{"compound": "ZrMo2O8", "space_group": "Pmn21", "system": "-1% uniaxial strain along [010]", "method": "r²SCAN", "maximum distance from Zr to its first-shell neighbors [Å]": 2.115, "average lateral strain [%]": 0.293}
{"compound": "HfZrPt2Ga4", "space_group": "Amm2", "system": "at 8 GPa", "method": "r²SCAN", "maximum distance from Zr to its first-shell neighbors [Å]": 3.504, "(V − V_0)/V_0 [%]": -4.491}
{"compound": "MgZr3N", "space_group": "Pmmm, orthorhombic", "system": "-2.4% biaxial strain in the (100) plane", "method": "r²SCAN", "maximum distance from Zr to its first-shell neighbors [Å]": 2.257, "strain perpendicular to the (100) plane [%]": 1.172}
{"compound": "C49 zirconium disilicide", "system": "-1% biaxial strain in the (001) plane", "method": "r²SCAN", "maximum distance from Zr to its first-shell neighbors [Å]": 2.948, "strain perpendicular to the (001) plane [%]": 0.558}
{"compound": "ZrTiTe4", "space_group": "C2/m, monoclinic", "system": "+2.4% uniaxial strain along [100]", "method": "rVV10", "maximum distance from Zr to its first-shell neighbors [Å]": 2.918, "average lateral strain [%]": -0.526}
{"compound": "zirconium monogermanide", "space_group": "Cmcm, orthorhombic", "system": "+3% biaxial strain in the (001) plane", "method": "r²SCAN", "maximum distance from Zr to its first-shell neighbors [Å]": 3.124, "strain perpendicular to the (001) plane [%]": -2.328}